Simulation summary

PbMg2I6 in P-3m1, (10-10) surface
functional: r2SCAN+rVV10
E_surf: 0.2 J/m2

PdAu2TiO6 in C2/m, #12
functional: rev-vdW-DF2
net magnetization: 0.0 μ_B/atom

F/SH-modified Si(111) (θ_F = 2/3, θ_SH = 1/3)
functional: GGA-PBEsol
energy of grafting: -0.681 eV per site

KCdZrF7 in Cmcm, #63
functional: r²SCAN
formation enthalpy: -3.4 eV/atom

Si(OMe)(NMe2)3, 220 °C
functional: B3LYP-D3(BJ) energies with OrbMol vibrations in transition-state theory and a hole-coating simulation
log₁₀ of the coated fraction of the slower-reacting surface: -9.08

L21 Ni2MnIn
functional: r²SCAN
net magnetization: 1.2 μ_B/atom
experiment: saturation moment per atom = 1.1 μB

Ti2Sn3 in Cmce, #64
functional: r²SCAN
volume per atom: 21 Å³/atom

W12ZnC11 in P-6m2, compare: mixture
functional: BEEF-vdW against the same mixture
ΔE vs. competing-phase mixture (BEEF-vdW): 27 meV atom⁻¹